DFT results

compound  space group  method  result
Cr3Ni2N  P4132  DFT-r2SCAN  magnitude of the Ni quadrupole coupling constant 7.25 MHz; highest nuclear quadrupole resonance frequency of nickel 3.68 MHz; electric field gradient V<sub>zz</sub> at N -0.89 ×10²¹ V/m²; (V<sub>xx</sub> − V<sub>yy</sub>)/V<sub>zz</sub> at the N site 0.04; magnitude of the N quadrupole coupling constant 0.439 MHz; highest nuclear quadrupole resonance frequency of nitrogen 0.334 MHz
CuMnRhSe<sub>4</sub>  Imma, #74  DFT-r2SCAN  magnitude of the Mn quadrupole coupling constant 5.07 MHz; highest nuclear quadrupole resonance frequency of manganese 1.49 MHz; electric field gradient V<sub>zz</sub> at Rh -2.16 ×10²¹ V/m²; (V<sub>xx</sub> − V<sub>yy</sub>)/V<sub>zz</sub> at the Rh site 0.38
Rb<sub>2</sub>KCdH<sub>5</sub>  I4/mcm, #140  DFT-r2SCAN  magnitude of the K quadrupole coupling constant 1.61 MHz; highest nuclear quadrupole resonance frequency of potassium 0.807 MHz; electric field gradient V<sub>zz</sub> at Cd -2.12 ×10²¹ V/m²; (V<sub>xx</sub> − V<sub>yy</sub>)/V<sub>zz</sub> at the Cd site 0.00
ScZr<sub>2</sub>Co  Pnma, #62  DFT-r2SCAN  magnitude of the Zr quadrupole coupling constant 21.0 MHz; highest nuclear quadrupole resonance frequency of zirconium 5.63 MHz; electric field gradient V<sub>zz</sub> at Co 7.49 ×10²¹ V/m²; (V<sub>xx</sub> − V<sub>yy</sub>)/V<sub>zz</sub> at the Co site 0.21; magnitude of the Co quadrupole coupling constant 76.1 MHz; highest nuclear quadrupole resonance frequency of cobalt 16.2 MHz
Y<sub>6</sub>Sc<sub>2</sub>Zn  P4<sub>2</sub>/mnm, #136  DFT-r2SCAN  magnitude of the Zn quadrupole coupling constant 0.296 MHz; highest nuclear quadrupole resonance frequency of zinc 0.084 MHz
Ti2Ru5GaB2  P4/mbm  DFT-r2SCAN  magnitude of the Ga quadrupole coupling constant 12.2 MHz; highest nuclear quadrupole resonance frequency of gallium 6.12 MHz; electric field gradient V<sub>zz</sub> at B 0.20 ×10²¹ V/m²; (V<sub>xx</sub> − V<sub>yy</sub>)/V<sub>zz</sub> at the B site 0.11; magnitude of the B quadrupole coupling constant 0.196 MHz; highest nuclear quadrupole resonance frequency of boron 0.098 MHz
olivine-type LiMgAsO<sub>4</sub>  -  DFT-r2SCAN  magnitude of the Mg quadrupole coupling constant 4.65 MHz; highest nuclear quadrupole resonance frequency of magnesium 1.39 MHz; electric field gradient V<sub>zz</sub> at As -3.17 ×10²¹ V/m²; (V<sub>xx</sub> − V<sub>yy</sub>)/V<sub>zz</sub> at the As site 0.70; magnitude of the As quadrupole coupling constant 23.8 MHz; highest nuclear quadrupole resonance frequency of arsenic 12.8 MHz
CaAl<sub>3</sub>(BO<sub>3</sub>)<sub>4</sub>  R32, #155  DFT-r2SCAN  magnitude of the Al quadrupole coupling constant 4.01 MHz; highest nuclear quadrupole resonance frequency of aluminum 1.19 MHz
SrScS<sub>2</sub>F  P4/mmm, #123  DFT-r2SCAN  magnitude of the Sc quadrupole coupling constant 9.26 MHz; highest nuclear quadrupole resonance frequency of scandium 1.98 MHz; electric field gradient V<sub>zz</sub> at S -0.78 ×10²¹ V/m²; (V<sub>xx</sub> − V<sub>yy</sub>)/V<sub>zz</sub> at the S site 0.39; magnitude of the S quadrupole coupling constant 1.30 MHz; highest nuclear quadrupole resonance frequency of sulfur 0.667 MHz
LaCoRhGe<sub>2</sub>  I-4m2, #119  DFT-r2SCAN  magnitude of the Co quadrupole coupling constant 6.97 MHz; highest nuclear quadrupole resonance frequency of cobalt 1.48 MHz; electric field gradient V<sub>zz</sub> at Rh -1.38 ×10²¹ V/m²; (V<sub>xx</sub> − V<sub>yy</sub>)/V<sub>zz</sub> at the Rh site 0.08; electric field gradient V<sub>zz</sub> at Ge 8.22 ×10²¹ V/m²; (V<sub>xx</sub> − V<sub>yy</sub>)/V<sub>zz</sub> at the Ge site 0.41
CsTmZnS3  Cmcm  r2SCAN+rVV10  magnitude of the Zn quadrupole coupling constant 13.4 MHz; highest nuclear quadrupole resonance frequency of zinc 4.02 MHz
apatite-type Ba<sub>5</sub>Mn<sub>3</sub>O<sub>12</sub>Cl  -  r2SCAN+U  magnitude of the Cl quadrupole coupling constant 4.82 MHz; highest nuclear quadrupole resonance frequency of chlorine 2.41 MHz
ordered TaW<sub>2.5</sub>Mo<sub>0.5</sub>  Pbam, #55  DFT-r2SCAN  magnitude of the Mo quadrupole coupling constant 0.987 MHz; highest nuclear quadrupole resonance frequency of molybdenum 0.273 MHz
RbV<sub>2</sub>O<sub>6</sub>H  C2/c, #15  DFT-r2SCAN  magnitude of the V quadrupole coupling constant 4.86 MHz; highest nuclear quadrupole resonance frequency of vanadium 1.02 MHz; electric field gradient V<sub>zz</sub> at H 0.78 ×10²¹ V/m²; (V<sub>xx</sub> − V<sub>yy</sub>)/V<sub>zz</sub> at the H site 0.04; magnitude of the H quadrupole coupling constant 0.054 MHz; highest nuclear quadrupole resonance frequency of hydrogen 0.041 MHz
CsKGeS<sub>3</sub>  C2/m, #12  r2SCAN+rVV10  magnitude of the K quadrupole coupling constant 1.36 MHz; highest nuclear quadrupole resonance frequency of potassium 0.697 MHz; electric field gradient V<sub>zz</sub> at Ge -9.45 ×10²¹ V/m²; (V<sub>xx</sub> − V<sub>yy</sub>)/V<sub>zz</sub> at the Ge site 0.83; magnitude of the Ge quadrupole coupling constant 44.8 MHz; highest nuclear quadrupole resonance frequency of germanium 7.03 MHz
Fr<sub>3</sub>InBi<sub>2</sub>  Ibam, #72  r2SCAN+rVV10  magnitude of the Bi quadrupole coupling constant 602 MHz; highest nuclear quadrupole resonance frequency of bismuth 100 MHz
MnTa4Se8  F-43m  DFT-r2SCAN  magnitude of the Ta quadrupole coupling constant 173 MHz; highest nuclear quadrupole resonance frequency of tantalum 37.1 MHz
La3IrPt2Ga3  P-62m  DFT-r2SCAN  magnitude of the Ga quadrupole coupling constant 32.2 MHz; highest nuclear quadrupole resonance frequency of gallium 17.0 MHz
Ba2Pd3GaSn4  P-4m2  DFT-r2SCAN  magnitude of the Ga quadrupole coupling constant 20.2 MHz; highest nuclear quadrupole resonance frequency of gallium 10.1 MHz
CsGeH<sub>3</sub>  Pnma, #62  DFT-r2SCAN  magnitude of the Ge quadrupole coupling constant 68.5 MHz; highest nuclear quadrupole resonance frequency of germanium 11.4 MHz
ScTaN<sub>2</sub>  P6<sub>3</sub>/mmc, #194  DFT-r2SCAN  magnitude of the Ta quadrupole coupling constant 294 MHz; highest nuclear quadrupole resonance frequency of tantalum 63.1 MHz; electric field gradient V<sub>zz</sub> at N -0.84 ×10²¹ V/m²; (V<sub>xx</sub> − V<sub>yy</sub>)/V<sub>zz</sub> at the N site 0.00; magnitude of the N quadrupole coupling constant 0.416 MHz; highest nuclear quadrupole resonance frequency of nitrogen 0.312 MHz
SrLuAuSe<sub>3</sub>  P2<sub>1</sub>/m, #11  r2SCAN+rVV10  magnitude of the Lu quadrupole coupling constant 415 MHz; highest nuclear quadrupole resonance frequency of lutetium 80.9 MHz
BaNiZn  Pnma  DFT-r2SCAN  magnitude of the Ni quadrupole coupling constant 17.6 MHz; highest nuclear quadrupole resonance frequency of nickel 8.94 MHz; electric field gradient V<sub>zz</sub> at Zn 7.66 ×10²¹ V/m²; (V<sub>xx</sub> − V<sub>yy</sub>)/V<sub>zz</sub> at the Zn site 0.01; magnitude of the Zn quadrupole coupling constant 22.6 MHz; highest nuclear quadrupole resonance frequency of zinc 6.78 MHz
CaLa<sub>2</sub>Cu  Cmcm, #63  DFT-r2SCAN  magnitude of the La quadrupole coupling constant 24.8 MHz; highest nuclear quadrupole resonance frequency of lanthanum 5.06 MHz; electric field gradient V<sub>zz</sub> at Cu -2.88 ×10²¹ V/m²; (V<sub>xx</sub> − V<sub>yy</sub>)/V<sub>zz</sub> at the Cu site 0.49; magnitude of the Cu quadrupole coupling constant 15.3 MHz; highest nuclear quadrupole resonance frequency of copper 7.97 MHz